Computed values

Mg2ZnO3 (P-3m1)
functional: r2SCAN meta-GGA
lattice thermal conductivity along a at 300 K by the Boltzmann equation in r2SCAN: 14.30 W/(m K)
lattice thermal conductivity along b at 300 K by the Boltzmann equation in r2SCAN: 14.30 W/(m K)
lattice thermal conductivity along c at 300 K by the Boltzmann equation in r2SCAN: 8.92 W/(m K)
free path beyond which half of the heat is carried at 300 K by the Boltzmann equation in r2SCAN: 12.8 nm
mean lattice thermal conductivity with one isotope of each element at 300 K by the Boltzmann equation in r2SCAN: 12.98 W/(m K)
share of the heat-carrying phonons' scattering that is by four-phonon collisions at 300 K by the Boltzmann equation in r2SCAN: 9.3 %